Computed values

## the reaction NCCN* → CCN* + N* on Ir(111)
optB88-vdW//rev-vdW-DF2 results
remark: not checked against measurements
reaction energy (each species adsorbed separately): -1.07 eV

## Zr-doped BaTiO3 perovskite (4 Zr replacing Ti per 8 f.u.), one quasi-random cell, stress-free, space group Cc
DFT-PBEsol results
remark: not checked against measurements
calculated band gap: 2.61 eV

## hydrogen-occupied oxygen vacancy (one H) in a-In-Ga-Zn-O, metal atomic ratio In:Ga:Zn = 1:3:6, H attached to both Ga (1.64 Å) and In (2.06 Å), 2.52 Å from the closest O, charge state q = 0
DFT (r2SCAN) results
remark: a learned potential made the glass
Bader charge of H: -0.48 e

## InAl7N8 (Cm, no. 8), Ag_In defect, ordered alloy
DFT (r2SCAN) results
remark: the spin is unsure
unpaired electrons (charge +1): 3
unpaired electrons (charge 0): 2
unpaired electrons (charge -1): 1
unpaired electrons (charge -2): 0.0
local moment on the Ag atom (charge +1, in its PAW sphere): 0.56 μB
local moment on the Ag atom (charge 0, in its PAW sphere): 0.44 μB